We ran HSE06 on PbPtF8 [C2] and found that its calculated least direct gap is 3.05 eV. When Ca2N [P-3m1] is calculated with r2SCAN, the density is 2.17 g/cm³, the energy above competing phases is -77 meV/atom, the cohesive energy is 3.88 eV/atom and the states at Fermi level is 0.25 per eV per atom. We ran r2SCAN+rVV10 on La3Ru4I [P-6m2] and found that its formation energy is -0.41 eV/atom. We ran r2SCAN+rVV10 on LaGaSe2 [R-3m] (remark: without LO-TO splitting) and found that its highest zone-center phonon frequency is 159 cm-1. We ran linear response in PBEsol on HfSb [P2_13] and found that its electron-phonon coupling λ is 0.27. When Na2PdSn2 [I41/amd] is calculated with r2SCAN, the volume is 23.0 Å³/atom. We ran r2SCAN on Na3O(NO2) [Cmm2] and found that its formation energy is -1.09 eV/atom. When CsRbAu [Cmcm] (wavelength: 555, thickness: 200) is calculated with PBEsol, the redness a* is -1, the yellowness b* is -1, the chroma C* is 1, the share of sunlight that a flat surface absorbs is 66 %, the transmittance of daylight through a film 200 nm thick is 0.0 % and the width of the hyperbolic range of photon energy is 0.00 eV. When MnSiP [Aea2] is calculated with r2SCAN, the net magnetic moment is 0.00 μB/atom. When BaPdO2 [P4/mmm] is calculated with r2SCAN, for the best-conducting or the mean polarisation, the energy of the lowest plasmon for the best-conducting or the mean polarisation is 1.08 eV. We ran r2SCAN+rVV10 on TlIrO3 [P6_3/mmc] and found that its density is 9.69 g/cm³, its energy above competing phases is 234 meV/atom, its cohesive energy is 4.39 eV/atom and its states at Fermi level is 0.57 per eV per atom. When La2Au2Cd [P4/mbm] is calculated with r2SCAN+rVV10, the volume is 26.2 Å³/atom. We ran r2SCAN on CsRbPo2O5 [Amm2] and found that its density is 6.43 g/cm³ and its cohesive energy is 3.51 eV/atom. We ran strained cells' stresses (r2SCAN+rVV10) on PtGeTe [Pca2_1] (temperature: 600, bands: hse06, carriers: holes, doping: 19) and found that its longitudinal modulus, as AMSET was given it is 224 GPa. We ran r2SCAN on K4MgGa5 [Imm2] and found that its spin polarisation of the current, negative for the minority spin is 0.0 %, its lowest plasma frequency of any direction is 1.00 eV, its highest plasma frequency of any direction is 1.93 eV, its resistivity times mean free path is 62.3 10⁻¹⁶ Ω m², its resistivity times mean free path, along the best axis is 34.8 10⁻¹⁶ Ω m² and its resistivity times mean free path, along the worst axis is 124.1 10⁻¹⁶ Ω m². We ran PBEsol, Reuss's bound at 300 K on Sm2CdGe2 [P4/mbm] and found that its Reuss bulk modulus at 300 K by PBEsol is 75.7 GPa. When Al2BP2O8(PO4) [I-4] is calculated with r2SCAN, of the electrons alone, at long wavelengths, the refractive index is 1.508 and the birefringence is 0.008. When TlAsTe2 [R-3m] is calculated with r2SCAN, the formation energy is -0.12 eV/atom. When NaAlO2 [Pbca] is calculated with r2SCAN, the net magnetic moment is 0.00 μB/atom. We ran r2SCAN on Ca3P2 [C2/m] and found that its density is 2.22 g/cm³, its energy above competing phases is -33 meV/atom and its cohesive energy is 3.94 eV/atom. As measured, Ca3P2 (trigonal, R3m) has a density of 2.51 g/cm³. We ran r2SCAN's bands with HSE06's correction to the gap (without spin-orbit coupling) on Li5Al3Si2P2 [P-4m2] (temperature: 300, carriers: holes, doping: 19) and found that its calculated band gap of the bands used is 0.95 eV. We ran PBE on SrRh2B2 [I4/mmm] and found that its density is 6.45 g/cm³, its energy above competing phases is 28 meV/atom, its cohesive energy is 5.64 eV/atom and its states at Fermi level is 0.16 per eV per atom. We ran HSE06 on ZnAs2O3Cl2 [Pnma] and found that its calculated band gap is 5.38 eV. We ran r2SCAN on LaRh3B2 [P6/mmm] and found that its formation energy is -0.72 eV/atom. We ran HSE06 on NaSbF6 [Fm-3m] and found that its calculated band gap is 7.74 eV. When LaYTe [I4/mmm] is calculated with PBE, the density is 6.46 g/cm³, the energy above competing phases is 104 meV/atom, the cohesive energy is 4.57 eV/atom and the states at Fermi level is 1.09 per eV per atom. We ran HSE06 on CuScTeSe [P2_1/m] and found that its net magnetic moment is 0.00 μB/atom. We ran r2SCAN+rVV10 on La2Ge2Br [I4_1/amd] and found that its calculated band gap is 0.00 eV. When LaIn2I5 [Amm2] is calculated with a calculation of effective masses (r2SCAN on HSE06+D3's structure, without spin-orbit coupling) (remark: or more), the electron mass in the heaviest direction is 50 mₑ and the hole mass in the heaviest direction is 50 mₑ. When C16 Zr2Rh is calculated with r2SCAN+rVV10, the formation energy is -0.58 eV/atom. We ran r2SCAN on Ag3NbSbO2(PO4)3 [Cc] and found that its volume is 13.1 Å³/atom. We ran r2SCAN on CaY2H4O2 [C2/m] and found that its formation energy is -1.85 eV/atom.